Simulation summary

| crystal | symmetry | system | method | remark | result |
|---|---|---|---|---|---|
| VCu | Pm-3m | on the lattice of VRu | r²SCAN | - | density of states within about 0.2 eV of the Fermi energy 0.841 states/eV per atom; average electron speed at the Fermi level 2.027 10⁵ m/s; modulus of rigidity (Hill average) 33.60 GPa; Young's modulus (Voigt–Reuss–Hill average) 93.61 GPa; elastic constant C11 156.1 GPa; elastic constant C12 140.2 GPa |
| PtV2Ge4 | #166 | lattice parameters set to PtNi2Ge4 values | HSE06 | - | density of states within about 0.2 eV of the Fermi energy 0.315 states/eV per atom; spin polarization near EF 63.55 %; max. atomic spin moment ms 2.038 μ_B |
| Hg4Cu3 | #139 | - | HISS | doubtful: it relaxed to a cell whose proportions differ from the given one's by over 8% | density of states within about 0.2 eV of the Fermi energy 0.204 states/eV per atom |
| CaPdSi3 | Cmmm | - | HSE06 | - | density of states within about 0.2 eV of the Fermi energy 0.248 states/eV per atom |
| SrCo2B2 | Fddd | - | r²SCAN | - | density of states within about 0.2 eV of the Fermi energy 0.238 states/eV per atom |
| Co4Ni | #71 | (100) in-plane biaxial strain of -0.8% | r²SCAN | - | density of states within about 0.2 eV of the Fermi energy 0.877 states/eV per atom; spin polarization near EF -69.78 %; max. atomic spin moment ms 1.908 μ_B |
| Sc2HfN3 | #164 | - | WC | - | density of states within about 0.2 eV of the Fermi energy 0.182 states/eV per atom |
| Ag3PSe4 | #215 | - | SG4 | - | density of states within about 0.2 eV of the Fermi energy 0.177 states/eV per atom; modulus of rigidity (Hill average) 10.18 GPa; Young's modulus (Voigt–Reuss–Hill average) 28.80 GPa; elastic constant C11 64.38 GPa; elastic constant C12 52.19 GPa; elastic constant C44 14.36 GPa |
| TaMoN2 | #25 | - | MS-PBEl | - | density of states within about 0.2 eV of the Fermi energy 0.376 states/eV per atom; average electron speed at the Fermi level 4.652 10⁵ m/s |
| PtTaBr6 | #12 | - | r²SCAN+rVV10 | - | density of states within about 0.2 eV of the Fermi energy 0.407 states/eV per atom |
| Sc3CoPt2 | #123 | external pressure of 8 GPa | r²SCAN | - | density of states within about 0.2 eV of the Fermi energy 0.379 states/eV per atom; spin polarization near EF 28.19 % |
| LaSm3N4 | Pm-3m | - | PBEsol | doubtful: the average over energy may be far from the value at the Fermi level itself, and can even change the other way | density of states within about 0.2 eV of the Fermi energy 2.489 states/eV per atom |
| WMoRu5Ag | Amm2 | +0.8% biaxial strain in the (001) plane | PBEsol | doubtful: the average over energy may be far from the value at the Fermi level itself, and can even change the other way | density of states within about 0.2 eV of the Fermi energy 0.792 states/eV per atom |
| Mg2Zr2PdPtIn2 | P-4m2 | - | PBEsol | - | density of states within about 0.2 eV of the Fermi energy 0.369 states/eV per atom |
| W4Ru3Al | #47 | - | PBEsol | - | density of states within about 0.2 eV of the Fermi energy 1.080 states/eV per atom |
| Sr2PtCoSi2 | #115 | (001) in-plane biaxial strain of +1.6% | SCAN | - | density of states within about 0.2 eV of the Fermi energy 0.548 states/eV per atom |
| BaCuSO | #47 | under uniaxial strain of +1.5% in the [001] direction, other dimensions fixed | r²SCAN+D3(BJ)-ATM | - | density of states within about 0.2 eV of the Fermi energy 0.384 states/eV per atom; average electron speed at the Fermi level 4.512 10⁵ m/s |
| Ca2FePbO6 | #87 | lattice parameters set to Sr2FePbO6 values | PBEsol | - | density of states within about 0.2 eV of the Fermi energy 0.295 states/eV per atom; spin polarization near EF -35.47 %; max. atomic spin moment ms 2.423 μ_B |
| VIrCoGe | #99 | - | HSE06 | - | density of states within about 0.2 eV of the Fermi energy 0.612 states/eV per atom; average electron speed at the Fermi level 3.178 10⁵ m/s |
| PdPt2Si4 | #166 | (0001) in-plane biaxial strain of -2.4% | r²SCAN | - | density of states within about 0.2 eV of the Fermi energy 0.317 states/eV per atom; strain energy Es 18.81 meV/atom; average in-plane stress (σxx + σyy)/2 (tensile > 0) -7.955 GPa |
| FePd2Ni | #10 | - | LDA | - | density of states within about 0.2 eV of the Fermi energy 1.035 states/eV per atom; average electron speed at the Fermi level 2.884 10⁵ m/s; spin polarization near EF -69.17 %; max. atomic spin moment ms 2.961 μ_B |
| PrIrSi | #129 | - | PBEsol+SOC | - | density of states within about 0.2 eV of the Fermi energy 1.992 states/eV per atom; max. atomic spin moment ms 1.920 μ_B; highest atom-resolved orbital moment mL in absolute value 1.470 μ_B |
| Ta5Mn4Ni | #123 | external pressure of 12 GPa | r²SCAN-L | - | density of states within about 0.2 eV of the Fermi energy 0.564 states/eV per atom |
| Ti2S3Se | #156 | - | r²SCAN+D3(BJ) | - | density of states within about 0.2 eV of the Fermi energy 0.370 states/eV per atom |
| Fe5Pt3 | #119 | - | PBEsol | - | density of states within about 0.2 eV of the Fermi energy 1.008 states/eV per atom; spin polarization near EF -35.33 %; max. atomic spin moment ms 2.868 μ_B |
| MgPt4PdSb | #123 | (001) in-plane biaxial strain of +1.5% | PBEsol | - | density of states within about 0.2 eV of the Fermi energy 0.395 states/eV per atom; strain energy Es 4.195 meV/atom; average in-plane stress (σxx + σyy)/2 (tensile > 0) 3.063 GPa |
| Fe4STe3 | #99 | (001) in-plane biaxial strain of +1.5% | rev-vdW-DF2 | - | density of states within about 0.2 eV of the Fermi energy 0.741 states/eV per atom; spin polarization near EF 0.70 %; max. atomic spin moment ms 1.887 μ_B; MAE per atom (> 0 for easy axis) 0.130 meV/atom; MAE density (easy axis if positive) 1.014 MJ/m³; orbital magnetic moment of the most magnetic element 0.044 μ_B |
| Zn3SnS4 | #221 | - | vdW-DF3-opt2 | - | density of states within about 0.2 eV of the Fermi energy 0.180 states/eV per atom |
| PdNiIn4 | #123 | lattice parameters set to PdAuIn4 values | HSE12s+SOC | - | density of states within about 0.2 eV of the Fermi energy 0.349 states/eV per atom |
| LaCoSi2 | #63 | lattice parameters set to LaRhSi2 values | vdW-DF3-opt2 | - | density of states within about 0.2 eV of the Fermi energy 0.632 states/eV per atom |
| NaMnSb2 | #129 | - | LAK | - | density of states within about 0.2 eV of the Fermi energy 0.483 states/eV per atom; max. atomic spin moment ms 4.065 μ_B |
| Co2Al3 | #139 | external pressure of 4.5 GPa | BLYP | - | density of states within about 0.2 eV of the Fermi energy 0.459 states/eV per atom; spin polarization near EF -5.82 %; max. atomic spin moment ms 0.503 μ_B |